Simulation summary

We ran HSE06 hybrid DFT on O vacancy with added Cl near the amorphous Al2O3/amorphous SiO2 interface (distance from interface 1 into the amorphous Al2O3: 0.6 Å) (remark: one site in one model; includes a wider rearrangement of the stack; its depth differs with its charge; this method missed its lab check) and found that its transition level above valence band of amorphous Al2O3 (+1/-1) is 3.99 eV.